r2SCAN+rVV10 gives the band of the O-H stretch of weakly hydrogen-bonded OH bonded to Si (the lower in wavenumber of 2 such; 2 modes per cell) at the reacting site after the step O-SiMe3* + AlCl3 → O-AlCl2* + SiMe3Cl (earlier: SiMe3(NMe2) binds at O-H and loses NMe2 as HNMe2) on α-cristobalite SiO2(101) with 4.9 single silanols per nm² (1.6 nm² cell) (remark: such values missed their lab check in r2SCAN+rVV10; the product may have lower forms) an ω_harm (intensity-weighted mean) of 3684 cm^-1 and a harmonic frequency with H replaced by D of 2683 cm^-1.

GGA-PBEsol predicts that the band of the scissor of CH2 bonded to C and Zn (one mode per cell) at the reacting site before the step O-H* + O-ZnEt* → (O)2Zn* + C2H6 (earlier: ZnEt2 binds at O-H and loses Et as C2H6) on OH-terminated amorphous InGaZnO₄ (6.9 OH nm⁻²) (1.2 nm² cell) (remark: such values missed their lab check in r2SCAN+rVV10; one small patch, and a learned potential made the glass) has a harmonic frequency ω of 1383 cm^-1.

GGA-PBEsol predicts that the band of the bend of OH bonded to two Al (the 2nd highest in wavenumber of 3 such; one mode per cell) at the reacting site after the step O-H* + O-Hf(OH)3* → (O)2Hf(OH)2* + H2O (earlier: HfCl4 binds at O-H and loses Cl as HCl, then H2O replaces the grafted group's Cl with OH, releasing HCl (three times)) on hydroxylated α-Al₂O₃(0001) with a bridging OH density of 15.3 nm⁻² (1.4 nm² cell) (remark: such values missed their lab check in r2SCAN+rVV10; the product may have lower forms) has a harmonic frequency ω of 912 cm^-1.

r2SCAN+rVV10 gives the band of the rock of CH2 bonded to C and Ir (mixed with the skeletal bend at C bonded to three C and Ru; twist of CH2 bonded to C and Ir; one mode per cell) at the reacting site after the step Ru(EtCp)2 → C14H17Ru* + H* (Ru(EtCp)2 dissociates at a C-H bond of an ethyl's CH3) on clean (111) surface of iridium (1.0 nm² cell) (remark: such values missed their lab check in r2SCAN+rVV10; the product may have lower forms) a harmonic frequency ω of 766 cm^-1.

rev-vdW-DF2 gives the band of the umbrella of GeH3 bonded to Sn (one mode per cell) at the reacting site after the step Ge2H6(g) → GeH3* + GeH3* (at the two atoms of one dimer (bare Si and bare Sn)) on otherwise hydrogen-saturated 2×1 silicon (001) surface (2.4 nm² cell) (remark: the product may have lower forms) a harmonic frequency ω of 726 cm^-1.

GGA-PBEsol gives the band of the rock of AsH2 bonded to Si (one mode per cell) at the reacting site after the step AsH3(g) → AsH2* + H* (at the two atoms of one dimer (bare Si and bare Si)) on Si₀.₂₅Ge₀.₇₅(001)-2×1 (clean) (2.5 nm² cell) (remark: the product may have lower forms) a harmonic frequency ω of 598 cm^-1.

GGA-PBEsol predicts that the band of the antisymmetric deformation of CH3 bonded to Si (2 modes per cell) at the reacting site after the step SiMe3(NMe2) → SiMe3* + NMe2* on clean (110) surface of molybdenum (1.1 nm² cell) (remark: such values missed their lab check in r2SCAN+rVV10; the product may have lower forms) has an ω_harm (intensity-weighted mean) of 1368 cm^-1.

PBEsol at r2SCAN's lattice gives interstitial Li in zinc-blende GaAs (space group F-43m) (charge +1, Td symmetry, local vibrational mode: the only one, 3-fold degenerate) a vibrational wavenumber in the harmonic approximation using a cell with 64 sites and a single k point of 381 cm^-1.

RPBE at r2SCAN's lattice gives N on P's site next to Te on P's site in zinc-blende GaP (space group F-43m) (charge +1, Cs symmetry, local vibrational mode: the 2nd highest of 3) a vibrational wavenumber in the harmonic approximation using a cell with 64 sites and a single k point of 472 cm^-1.

GGA-PBEsol gives the band of the antisymmetric Ru-C stretch of CH bonded to two C and two Ru (mixed with the antisymmetric Ru-C stretch of CH bonded to two C and Ru; one mode per cell) at the reacting site after the step RuCp2 → C10H9Ru* + H* (RuCp2 dissociates at a C-H bond of a ring) on clean (0001) surface of ruthenium (1.0 nm² cell) (remark: such values missed their lab check in r2SCAN+rVV10; the product may have lower forms) a harmonic frequency ω of 457 cm^-1.

PBEsol at r2SCAN's lattice gives Hf on Al's site next to interstitial H in wurtzite AlN (space group P63mc) (charge -1, C1 symmetry, local vibrational mode: the highest of 3, mainly a stretch of Hf-H) a harmonic frequency ω of 1783 cm^-1.

rev-vdW-DF2 gives the band of the wag of NH2 bonded to Si (one mode per cell) at the reacting site before the step N-H* + HfCl4 → N-HfCl3* + HCl on amorphous Si3N4 with 4.3 NH2 and 4.3 NH per nm² (1.2 nm² cell) (remark: such values missed their lab check in r2SCAN+rVV10; one small patch, and a learned potential made the glass) a harmonic frequency ω of 661 cm^-1.

rev-vdW-DF2 predicts that the band of the C-H stretch of CH3 bonded to N (mixed with the symmetric C-H stretch of CH3 bonded to Si; 2 modes per cell) at the reacting site after the step SiMe3(NMe2) → SiMe3* + NMe2* on clean (111) surface of copper (0.9 nm² cell) (remark: such values missed their lab check in r2SCAN+rVV10; the product may have lower forms) has an ω_harm (intensity-weighted mean) of 2901 cm^-1.

RPBE at r2SCAN's lattice gives a silicon–yttrium defect pair (Si_{Zr}–Y_{Zr}) in monoclinic ZrO₂ (charge -1, C1 symmetry, local vibrational mode: the 3rd highest of 3, mainly a stretch of O-Si) (remark: its lab check passed, but had no case like this; may lie within the host's longitudinal optical band) a harmonic frequency ω of 819 cm^-1.

r²SCAN predicts that a gallium–nitrogen defect pair (Ga_{Ge}–N_{O}) in argutite (GeO₂) (charge +4, C1 symmetry, local vibrational mode: the highest of 2 found about its light atoms, mainly a stretch of O-N) (remark: its lab check passed, but had no case like this) has a harmonic frequency ω of 1272 cm^-1, a harmonic vibrational frequency with the defect's ¹⁴N replaced by ¹⁵N of 1251 cm^-1 and a harmonic LVM frequency with one ¹⁶O located 1.26 Å from the defect N replaced by ¹⁸O of 1247 cm^-1.

r2SCAN+rVV10 predicts that the band of the O-H stretch of hydrogen-bonded OH bonded to two La and Mo (one mode per cell) at the reacting site after the step O-H* + MoO2Cl2 → O-MoO2Cl* + HCl on hydroxylated hexagonal La2O3(0001), with 10.0 OH per nm² (1.2 nm² cell) (remark: such values missed their lab check in r2SCAN+rVV10; one of several forms of this termination; the product may have lower forms) has a harmonic frequency ω of 3586 cm^-1 and a harmonic frequency with H replaced by D of 2610 cm^-1.

PBEsol at r2SCAN's lattice predicts that Ti on Ga's site next to interstitial H in beta-Ga2O3 (space group C2/m) (charge +1, at a 6-fold site of Ga, C1 symmetry, local vibrational mode: the 2nd highest of 2, a bend or wag of H across its bond to O) has a harmonic frequency ω of 1157 cm^-1.

HSE06 at r2SCAN's lattice predicts that a scandium–silicon defect pair (Sc_{Hf}–Si_{Hf}) in HfZrO₄ (space group #7) (polar orthorhombic phase, Hf and Zr in alternate (001) planes, charge -1, C1 symmetry, local vibrational mode: the 3rd highest of 3) (remark: its lab check passed, but had no case like this; the structure may be metastable in r2SCAN; may lie within the host's longitudinal optical band) has a harmonic frequency ω of 836 cm^-1.

r2SCAN+rVV10 gives the band of the S-H stretch of hydrogen-bonded SH2 bonded to Zn (the lower in wavenumber of 2 such; one mode per cell) on cubic (zinc-blende) ZnS(110) with H₂S adsorbed two-thirds molecularly and one-third dissociatively as SH and H, at one molecule per surface Zn site (1.2 nm² cell) a harmonic frequency ω of 2093 cm^-1 and a harmonic frequency with H replaced by D of 1506 cm^-1.

HSE06 at r2SCAN's lattice predicts that a silicon–tantalum defect pair (Si_{Hf}–Ta_{Hf}) in polar orthorhombic HfO₂ (space group #29) (charge +1, C1 symmetry, local vibrational mode: the 2nd highest of 3, mainly a stretch of O-Si) (remark: its lab check passed, but had no case like this; the structure may be metastable in r2SCAN) has a harmonic frequency ω of 889 cm^-1.

r²SCAN predicts that a phosphorus–phosphorus defect pair (P_{Te}–P_{Te}) in CdTe (charge +2, C1 symmetry, local vibrational mode: the 4th highest of 7 found about its light atoms, shared by the defect's P and P) has a harmonic frequency ω of 261 cm^-1.

r²SCAN predicts that P on Te's site next to a vacancy of Te in ZnTe (space group F-43m) (charge +1, Cs symmetry, local vibrational mode: the 4th highest of 4, mostly of atoms other than the defect's P) has a harmonic frequency ω of 218 cm^-1.

RPBE at r2SCAN's lattice gives a carbon–carbon defect pair (C_{Si}–C_{Si}) in 4H-SiC (space group #186) (4H polytype, charge +1, C1 symmetry, local vibrational mode: the 3rd highest of 5, mostly of atoms other than the defect's C and C, in a phonon gap) (remark: its lab check passed, but had no case like this) a harmonic frequency ω of 709 cm^-1.

HSE06 at r2SCAN's lattice predicts that Li on Zn's site next to interstitial H in zinc-blende ZnSe (space group F-43m) (charge 0, C3v symmetry, local vibrational mode: the highest of 3, mainly a stretch of Se-H) (remark: the cell may be too small) has a vibrational wavenumber in the harmonic approximation using a cell with 64 sites and a single k point of 2417 cm^-1.